Calculated properties

ωB97M-V/SMD//B3LYP-D4 with no outer waters and a literature proton hydration energy predicts that the aqueous equilibrium HI ⇌ I⁻ + H⁺ (remark: this method missed its lab check; the method's mean absolute error on like measurements is 3.0 log units) has a pKa at 25 °C of -9.5 and a standard Gibbs energy of reaction at 25 °C of -54.5 kJ/mol.
ωB97M-V/SMD//B3LYP-D4 with 12 explicit outer waters gives the acid–base equilibrium [Fe(C3H4N2)(H2O)5]³⁺ ⇌ H⁺ + [Fe(C3H4N2)(OH)(H2O)4]²⁺ in aqueous medium (ligand, in any protonation state: pyrazole) (remark: this method missed its lab check; the method's mean absolute error on like measurements is 1.6 log units) a pKa at 25 °C of 1.6 and a standard Gibbs energy of reaction at 25 °C of 9.2 kJ/mol.
PBE0-D3(BJ)/SMD//B3LYP-D4 with no outer waters and a literature proton hydration energy predicts that the dissociation of aqueous [VF(H2O)5]²⁺ into [VF(OH)(H2O)4]⁺ and H⁺ (remark: the same calculation in ωB97M-V/SMD missed its lab check; the method's mean absolute error on like measurements is 4.1 log units) has a pKa at 25 °C of -0.4.
PBE0-D3(BJ)/SMD//B3LYP-D4 with no outer waters and a literature proton hydration energy predicts that the acid ionization reaction C6H5O2⁻(aq) ⇌ H⁺(aq) + C6H4O2²⁻(aq) (ligand, in any protonation state: catecholate) (remark: the same calculation in ωB97M-V/SMD missed its lab check; the method's mean absolute error on like measurements is 3.8 log units) has a pKa at 25 °C of 23.9.
DLPNO-CCSD(T)/CBS//B3LYP-D4 plus ωB97M-V/SMD solvation with no outer waters and a literature proton hydration energy gives the aqueous equilibrium [Pb(OH)2(H2O)2] ⇌ [Pb(OH)3]⁻ + H2O + H⁺ (remark: the same calculation in ωB97M-V/SMD missed its lab check; the method's mean absolute error on like measurements is 4.4 log units) a pKa at 25 °C of 12.8.
PBE0-D3(BJ)/SMD//B3LYP-D4 with no outer waters and a literature proton hydration energy predicts that the solution-phase equilibrium [Ce(OH)3(H2O)4]⁺ ⇄ [Ce(OH)4(H2O)2] + H⁺ + H2O (solvent: water) (remark: the same calculation in ωB97M-V/SMD missed its lab check; the method's mean absolute error on like measurements is 4.1 log units) has a pKa at 25 °C of 6.7.
ωB97M-V/C-PCM//B3LYP-D4 with no outer waters and a literature proton hydration energy gives the aqueous equilibrium [Co(HO2)(H2O)5]²⁺ ⇌ [Co(O2)(H2O)5]⁺ + H⁺ (ligand, in any protonation state: peroxide) (remark: the same calculation in ωB97M-V/SMD missed its lab check; a ligand is largely a radical, so the oxidation state is only formal) a pKa at 25 °C of -7.9.
ωB97M-V/SMD//B3LYP-D4 with 12 explicit outer waters plus a DLPNO-CCSD(T) correction found without them predicts that the solution equilibrium H2S ⇄ HS⁻ + H⁺ (solvent: water) (ligand, in any protonation state: sulfide) (remark: the method's mean absolute error on like measurements is 1.0 log units) has a pKa at 25 °C of 6.4.